## Si(100)-(2×1) passivated with one F per dimer atom (two per dimer), etch step (*Si)2(*SiF)Si• + IF5(g) → (*Si)2(*SiF)SiF + IF4(g) (the dangling bond taking F from IF5), periodic surface cell, 1.18 nm² in area
transition-state theory on HSE06-D3(BJ)//r2SCAN+rVV10 with a ωB97M-V cluster correction results
remark: r2SCAN+rVV10 missed its lab check on barriers; semilocal DFT tends to lower or remove radicals' barriers
log10 of the gas-surface reaction rate per open site in s⁻¹ at 1 Torr and 25 °C, gas phase as the initial state: 0.8
log10 of the gas-surface reaction rate per open site in s⁻¹ at 1 Torr and 250 °C, gas phase as the initial state: 1.2
log10 of the gas-surface reaction rate per open site in s⁻¹ at 1 Torr and 600 °C, gas phase as the initial state: 1.6
log10 of the surface reaction rate constant in s⁻¹ at 25 °C, from the adsorbed state: 4.6
log10 of the surface reaction rate constant in s⁻¹ at 250 °C, from the adsorbed state: 8.3
log10 of the surface reaction rate constant in s⁻¹ at 600 °C, from the adsorbed state: 10.2

## Cl-terminated Ge(110), reaction SiH4(g) + Cl* → H* + SiH3Cl(g) (exchange with a surface group; the two bonds swap partners) at a surface Ge atom, slab model with a 1.36 nm² lateral cell
transition-state theory on rev-vdW-DF2//r2SCAN+rVV10 results
remark: not checked against measurements; includes the strain of a crowded layer
common logarithm of the barrier-crossing frequency per free site, in s⁻¹, from the gas at 1 Torr and 300 °C: -10.7
common logarithm of the barrier-crossing frequency per free site, in s⁻¹, from the gas at 1 Torr and 400 °C: -8.7
common logarithm of the barrier-crossing frequency per free site, in s⁻¹, from the gas at 1 Torr and 500 °C: -7.2
log10 of the surface reaction rate constant in s⁻¹, starting from the adsorbed state, at 300 °C: -4.7
log10 of the surface reaction rate constant in s⁻¹, starting from the adsorbed state, at 400 °C: -2.5
log10 of the surface reaction rate constant in s⁻¹, starting from the adsorbed state, at 500 °C: -0.8

## β-Si₃N₄(0001) terminated with 6.0 NH₂ and 6.0 NH groups per nm², reaction N-GaMe2* + NH3 → N-GaMe(NH2)* + CH4 (co-reactant's ligand exchange; following N-H* + GaMe3 → N-GaMe2* + CH4; the grafted Ga is bonded to one N and one NH2 of the surface), slab model with a 1.50 nm² lateral cell
transition-state theory on r2SCAN+rVV10 results
remark: this method missed its lab check on barriers
common logarithm of the barrier-crossing frequency per free site, in s⁻¹, from the gas at 1 Torr and 100 °C: -10.9
common logarithm of the barrier-crossing frequency per free site, in s⁻¹, from the gas at 1 Torr and 200 °C: -7.7
common logarithm of the barrier-crossing frequency per free site, in s⁻¹, from the gas at 1 Torr and 300 °C: -5.6
common logarithm of the barrier-crossing frequency per free site, in s⁻¹, from the gas at 1 Torr and 400 °C: -4.1
log10 of the surface reaction rate constant in s⁻¹, starting from the adsorbed state, at 100 °C: -6.1
log10 of the surface reaction rate constant in s⁻¹, starting from the adsorbed state, at 200 °C: -1.8

## hydroxylated α-cristobalite SiO₂(101) with 4.9 single silanols per nm², reaction O-MoCl2(OH)2* + H2O → O-MoCl(OH)3* + HCl (co-reactant's ligand exchange; following O-H* + MoCl5 → O-MoCl4* + HCl and then O-MoCl4* + H2O → O-MoCl3(OH)* + HCl and then O-MoCl3(OH)* + H2O → O-MoCl2(OH)2* + HCl; the grafted Mo is bonded to one O of the surface), slab model with a 1.63 nm² lateral cell
transition-state theory on ωB97M-V//r2SCAN+rVV10 with a CCSD(T) cluster correction results
remark: r2SCAN+rVV10 missed its lab check on barriers; a lower path may exist; other bonds change too; the products lie above the transition state
common logarithm of the barrier-crossing frequency per free site, in s⁻¹, from the gas at 1 Torr and 100 °C: 0.2
common logarithm of the barrier-crossing frequency per free site, in s⁻¹, from the gas at 1 Torr and 200 °C: 0.4
common logarithm of the barrier-crossing frequency per free site, in s⁻¹, from the gas at 1 Torr and 300 °C: 0.5
common logarithm of the barrier-crossing frequency per free site, in s⁻¹, from the gas at 1 Torr and 400 °C: 0.7
log10 of the surface reaction rate constant in s⁻¹, starting from the adsorbed state, at 100 °C: 1.5
log10 of the surface reaction rate constant in s⁻¹, starting from the adsorbed state, at 200 °C: 3.8

## clean Si(001)-2×1, with its top layer of Ge, reaction Si2H6(g) → SiH3* + SiH3* (dissociative adsorption; the two halves go to neighbouring atoms of two dimers in one row) at whichever two nearby dimer atoms give the lowest path (bare Ge and bare Ge), 2.36 nm² cell
transition-state theory on rev-vdW-DF2//r2SCAN+rVV10 results
remark: r2SCAN+rVV10 missed its lab check on barriers; a lower path may exist
common logarithm of the barrier-crossing frequency per free site, in s⁻¹, from the gas at 1 Torr and 400 °C: -2.3
common logarithm of the barrier-crossing frequency per free site, in s⁻¹, from the gas at 1 Torr and 600 °C: -1.4
common logarithm of the barrier-crossing frequency per free site, in s⁻¹, from the gas at 1 Torr and 800 °C: -0.8
common logarithm of the barrier-crossing frequency per free site, in s⁻¹, from the gas at 1 Torr and 1000 °C: -0.4
log10 of the surface reaction rate constant in s⁻¹, starting from the adsorbed state, at 400 °C: 4.7
log10 of the surface reaction rate constant in s⁻¹, starting from the adsorbed state, at 600 °C: 6.3

## Cl-covered Si(001)-2×1, with one C atom just under the site, reaction H(g) + Cl* → HCl(g) (abstraction by a radical) at a surface Si atom, 2.36 nm² cell
transition-state theory on HSE06-D3(BJ)//r2SCAN+rVV10 with a ωB97M-V cluster correction results
remark: r2SCAN+rVV10 missed its lab check on barriers
common logarithm of the barrier-crossing frequency per free site, in s⁻¹, from the gas at 1 Torr and 400 °C: 1.4
common logarithm of the barrier-crossing frequency per free site, in s⁻¹, from the gas at 1 Torr and 600 °C: 2.4
common logarithm of the barrier-crossing frequency per free site, in s⁻¹, from the gas at 1 Torr and 800 °C: 3.1
common logarithm of the barrier-crossing frequency per free site, in s⁻¹, from the gas at 1 Torr and 1000 °C: 3.5

## clean Si0.75Ge0.25(001)-2×1, strained to the lattice of Si (−1.0%), reaction Si2H6(g) → Si2H5* + H* (dissociative adsorption) at the two atoms of one dimer (bare Ge and bare Ge), 2.36 nm² cell
transition-state theory on RPBE//r2SCAN+rVV10 results
remark: r2SCAN+rVV10 missed its lab check on barriers; one random arrangement of the alloy
common logarithm of the barrier-crossing frequency per free site, in s⁻¹, from the gas at 1 Torr and 400 °C: -5.3
common logarithm of the barrier-crossing frequency per free site, in s⁻¹, from the gas at 1 Torr and 600 °C: -3.8
common logarithm of the barrier-crossing frequency per free site, in s⁻¹, from the gas at 1 Torr and 800 °C: -2.8
common logarithm of the barrier-crossing frequency per free site, in s⁻¹, from the gas at 1 Torr and 1000 °C: -2.0